K2S [P-62m] by r2SCAN+rVV10 -> volumetric mass density 2.05 g/cc, formation energy with respect to competing phases 12 meV atom⁻¹, E_coh per atom 2.90 eV per atom; vs experimental value: K2S (Fm-3m): density = 1.74 g/cm³, cohesive energy = 2.89 eV per atom (heats of formation)
calcium copper oxide (CaCu₂O₄) [I4₁/a, tetragonal] by PET-MAD corrected by r2SCAN+U, by classical dynamics (remark: from a line fitted to a curved Arrhenius plot) -> O diffusion activation energy E_a (2% of O sites vacant, MD with a DFT-corrected MLIP) 1.06 eV
SrHfSiO5 [C2/c] by DFT-r2SCAN -> formation enthalpy -3.48 eV per atom
NaZrPd₆ intermetallic [I4/mmm, tetragonal] by DFT-r2SCAN -> formation enthalpy -0.45 eV per atom
TiSiS [P4/nmm, tetragonal] by DFT-r2SCAN -> bulk modulus B 137 GPa
Y₂MgBe₂Si₂O₁₀ [P2₁/c, monoclinic] by DFT-HSE06 -> theoretical minimum direct band gap 6.83 eV
Fe₄GeSiB₂ [I4/mcm, tetragonal] by DFT-r2SCAN -> maximum local magnetic moment 1.59 μ_B, saturation magnetization 0.00 T, spin polarization ratio at the Fermi energy (absolute value) 0.00 %, E(lowest non-FM order) − E(FM) -35.6 meV per magnetic atom
KCu₃Ni₃Ga(P₂O₇)₄ [P1, triclinic] by r2SCAN+U -> cell volume per atom 11.0 A^3/atom
hP12-WB2 [P63/mmc] by DFT-r2SCAN (remark: with spin-orbit coupling) -> formation energy with respect to competing phases 49 meV atom⁻¹
Ti₂Co₂GeTe [Pmc2₁, orthorhombic] by DFT-r2SCAN (remark: the magnetic order is undecided) -> magnetization M 0.00 μB per atom
In15MoO24 [C2] by DFT-r2SCAN -> cell volume per atom 13.1 A^3/atom
vanadium technetium silicide (VTcSi₄) [P6₄22, hexagonal] by DFT-r2SCAN -> formation enthalpy -0.49 eV per atom
umangite (Cu₃Se₂), (301) surface plane by DFT-r2SCAN -> surface energy γ 0.40 J/m²
Ca3Tm2Ge3O12 [Ia-3d], (110) surface by the study of adsorption in HSE06 (starting from r2SCAN's structures) -> adsorption energy E_ads of OH calculated with the HSE06 hybrid functional 0.37 eV
yttrium platinum selenide (Y₅Pt₇Se₂) [I4/mmm, tetragonal] by DFT-r2SCAN -> elastic shear modulus 55 GPa, Young's modulus E 141 GPa
potassium niobium nitride (KNbN₂) [P4₁2₁2, tetragonal], He interstitial (Heᵢ) by DFT-r2SCAN -> binding energy of a single interstitial He atom -0.51 eV, ΔV on adding one He atom 1.4 Å³, M_tot(host cell + one He atom) − M_tot(host cell) 0.00 μ_B
sodium [P4₂/mnm, tetragonal], (310) surface plane by DFT-r2SCAN -> surface energy γ 0.24 J/m²; vs experimental value: Na (bcc, Im-3m): mean surface energy = 0.273 J/m² (polycrystal, ultrasonic measurement)
Sr2ZrTaO6 [P21/c] by DFT-r2SCAN -> elastic shear modulus 77 GPa, Young's modulus E 202 GPa
Rh₅Bi₈ intermetallic [P2/m, monoclinic], (100) surface plane by r2SCAN+rVV10 -> vacuum work function 4.08 eV
TiMnCo [Imma], (011) surface by DFT-r2SCAN -> surface energy γ 2.35 J/m²
actinium cobalt silicide (AcCoSi) [P2₁3, cubic], (110) surface plane, non-spin-polarized by DFT-r2SCAN -> surface energy γ 1.21 J/m²
hafnium bismuth nitride (Hf₂Bi₂N) [R3̄m, rhombohedral] by vdW-DF-cx -> formation enthalpy -0.86 eV per atom
Sc2ZrGe3 [Pnma], (230) surface by DFT-r2SCAN -> surface energy γ 1.09 J/m²
YPaO4 [I41/amd] by DFT-r2SCAN -> high-frequency dielectric constant 5.01, lowest optical phonon frequency at Γ 137 cm-1, top of the phonon spectrum at Γ with the LO–TO correction applied 664 cm-1
iridium platinum germanide (IrPt₃Ge₄) [P2₁/m, monoclinic], (016) surface plane by DFT-r2SCAN (remark: perhaps lowered by a distortion) -> surface energy γ 1.36 J/m²
Sb₂TeSe₂ [R3m, rhombohedral], (011̄8) surface plane by r2SCAN+rVV10 -> surface energy γ 0.33 J/m²
D022 VPt₃, (112) surface plane by DFT-r2SCAN -> vacuum work function 5.16 eV
cerium promethium nitride (CePmN₂) [Fd3̄m, cubic] by DFT-r2SCAN -> cell volume per atom 16.4 A^3/atom
CuPS [Pnma, orthorhombic] by DFT-r2SCAN -> elastic shear modulus 44 GPa, Young's modulus E 113 GPa
zinc nickel bromide (ZnNiBr₄) [Cmcm, orthorhombic] by r2SCAN+rVV10 -> bulk modulus B 36 GPa
Ba₃Ca₄H₁₂Cl₂ [P6̄, hexagonal], (101̄0) surface plane by DFT-r2SCAN -> surface energy γ 0.45 J/m²
titanium beryllium nitride (Ti₂BeN) [Cmcm, orthorhombic], (150) surface plane by DFT-PBEsol -> surface energy γ 2.00 J/m²